DFT results

The (100) surface of Cs2IrClBr5 in I4mm (14.7 Å film) was studied in DFT-HSE06, where its magnetic moment equals 0.1 μB per atom.

Within DFT-r2SCAN, a neutral missing Ga atom (v_Ga) (site 1 of 3) in rhombohedral InGa3AlN5 in R3m (40 atoms per supercell) is found to have a net spin moment of the cell of 3 μB and a largest spin moment on one atom of 0.655 μB.

Within LC-ωPBE, trigonal Ta3Nb2V2N7 in P3m1 (remark: doubtful) is found to have a computed widest gap near the Fermi level of 1.176 eV and a computed gap between filled and empty levels of 1.176 eV.

C at the N position (C_N) in cubic Na3N in Pm-3m (1 in every 8 substituted) was studied in DFT-r2SCAN, where its substitution energy equals 3.2 eV.

Within DFT-r2SCAN, a neutral Pt vacancy in Pt3Cu5 in R-3m (32-atom cell) is found to have a density of states within about 0.4 eV of the Fermi level of 0.498 states/eV per atom.

Within DFT-r2SCAN, Ni at the Co position (Ni_Co) in cubic CrMn2Co in Fm-3m (1 in every 8 substituted) (remark: doubtful) is found to have a density of states within about 0.4 eV of the Fermi level of 0.339 states/eV per atom, a spin polarisation near the Fermi level of 78.52 %, a net spin moment of the cell of 41 μB and a largest spin moment on one atom of 3.493 μB.

Within HISS+SOC, monoclinic Ag3SbS2Se2 in C2 (remark: doubtful) is found to have a computed widest gap near the Fermi level of 1.244 eV.

Within DFT-PBEsol, a neutral Se-on-B antisite in K2B2Se7 in P-1 (44-atom cell) is found to have a net spin moment of the cell of 1 μB and a largest spin moment on one atom of 0.264 μB.

Within DFT-r2SCAN, Sr3Au2Sn2Pb2 in Cm is found to have a density of states within about 0.4 eV of the Fermi level of 0.370 states/eV per atom, a shear modulus (Hill average) of 20.92 GPa, a Young's modulus (Hill average) of 54.29 GPa, a highest zone-centre vibration of the computed cell of 159.2 cm⁻¹, an energy of mixing from Sr3Au2Sn4 and Sr3Au2Pb4 in the C2/m structure of 0.767 meV/atom and a Poisson's ratio (Hill average) of 0.297.

The (11-20) surface of Ru2PtAg in R3m (6.8 Å film) was studied in BEEF-vdW, where its work function equals 4.7 eV.

orthorhombic InAl4As3Sb2 in Imm2 was studied in DFT-PBEsol, where its longitudinal speed of sound in a polycrystal equals 4.861 km/s, its transverse speed of sound in a polycrystal equals 2.696 km/s and its elastic Debye temperature equals 300.3 K.

L12 YPd3(111) in Pm-3m (slab thickness = 9.4 Å) was studied in DFT (LDA) (remark: doubtful: it includes the strain energy of another functional's geometry), where its surface energy equals 1.8 J/m².

A neutral Mg vacancy (12-fold site) in Mg2ZrRh in P4mm (32-atom cell) was studied in DFT-HSE06, where its density of states within about 0.4 eV of the Fermi level equals 0.456 states/eV per atom.

The (11-20) surface of Ba2Pt6GaAs in R-3m (6.7 Å film) was studied in DFT-r2SCAN, where its mean distance to the nearest neighbour equals 2.612 Å, its distance between the film's outermost nuclei equals 5.623 Å and its shortest distance between two atoms equals 2.458 Å.

tetragonal VW4Si3(101) in I4/mcm (slab thickness = 6.4 Å) was studied in DFT-HSE06 (remark: doubtful: it includes the strain energy of another functional's geometry), where its surface energy equals 2.6 J/m².

tetragonal Ta2AuAl in P4/mmm was studied in BEEF-vdW, where its formation energy equals -0.1 eV per atom.

CdPd8Te6 in Cm (close pair) was studied in DFT-PBEsol (remark: doubtful: the reference from which the result counts may be unsound), where its interaction energy of the pair (negative for attraction) equals 0.181 eV.

P at the C position (P_C) in hexagonal V4AgGaC2 in P-6m2 (1 in every 8 substituted) was studied in PBEsol+DMFT, where its largest lasting moment of a d shell in the paramagnet equals 0.254 μB and its largest instantaneous moment of a d shell equals 1.835 μB.

The (110) surface of Nb4VMn5 in P4/mmm (8.5 Å film) was studied in DFT-PBEsol (remark: doubtful), where its surface energy equals 2.9 J/m².

In at the W position (In_W) in a sheet of WMoSSe3 (1 in every 6 substituted) was studied in DFT-PBEsol, where its largest spin moment on one atom equals 0.106 μB.

rhombohedral ScSiSe3 in R-3 was studied in MACE-MPA-0+D3(BJ) (machine-learned potential), where its formation energy equals -1.1 eV per atom.

tetragonal Hf2FeIn(110) in P4/mmm (slab thickness = 4.3 Å) was studied in DFT-HSE06, where its work function equals 4.1 eV.

tetragonal Mg2ZrPt9 in P4/mmm was studied in DFT (LDA), where its density of states within about 0.4 eV of the Fermi level equals 0.699 states/eV per atom.

Within DFT-PBEsol, monoclinic Cs2LaBiSe4 in P2/m is found to have a hole mass (harmonic mean over directions) of 0.507 m_e, a shear modulus (Hill average) of 18.60 GPa, a Young's modulus (Hill average) of 47.36 GPa, a Poisson's ratio (Hill average) of 0.273, a longitudinal speed of sound in a polycrystal of 3.243 km/s and a transverse speed of sound in a polycrystal of 1.811 km/s.

Within DFT-PBEsol, neutral antisite Si on the Ge sublattice (Si_Ge) in hexagonal GeSi5 in P63mc (48-atom simulation cell, Ge-rich chemical potentials) is found to have a formation energy of -0.1 eV.

Within HISS, monoclinic Ga3Al2NP4(010) in Cm (slab thickness = 5.6 Å) is found to have a computed smallest direct gap of 1.836 eV.

orthorhombic Ag2CuZn3(010) in Cmmm (slab thickness = 12.6 Å) was studied in DFT-PBEsol, where its density of states within about 0.2 eV of the Fermi level equals 0.278 states/eV per atom.

An ultrathin sheet of Sn3CuO4 was studied in MS-B86bl, where its density of states within about 0.4 eV of the Fermi level equals 0.113 states/eV per atom.

A neutral B interstitial defect (B_i) in tetragonal Mg4Pt5Cu in P4/mmm (40-site supercell, all Δμ = 0 relative to the elemental phases) was studied in DFT-PBEsol, where its formation energy equals 1.0 eV.

Within rVV10, MnV2S6 in C2/m is found to have a lowest optical phonon at the zone centre (negative if imaginary) of -119.4 cm⁻¹.

Within DFT-r2SCAN, tetragonal Zr4NiGa(101) in P4/mcc (slab thickness = 4.1 Å) is found to have a work function of 3.6 eV.

Within r2SCAN+D3(BJ)-ATM, tetragonal Nb4W5(100) in I4/mmm (slab thickness = 19.2 Å) is found to have a work function of 3.9 eV.